Computed values

Formula  System  Functional  Remark  log10 of the net turnover frequency in s⁻¹ at 150 °C, neglecting competing reactions  log10 of the net turnover frequency in s⁻¹ at 250 °C, neglecting competing reactions  log10 of the net turnover frequency in s⁻¹ at 350 °C, neglecting competing reactions
bare TiN(100)  reaction Mo(CO)6 → Mo(CO)5* + CO* at a full inhibitor layer of iodoethane (bound by EtI → C2H5* + I*; 1.7 per nm²), 1.78 nm² cell, gas at 10 Pa  transition-state theory on optB88-vdW//r2SCAN+rVV10  not checked against measurements; its electronic state is in doubt; the inhibitors move aside, over an unknown barrier; the product can fall back, so it assumes a further step that takes 1 s; with estimated vibrations  -3.3  -4.7  -6.4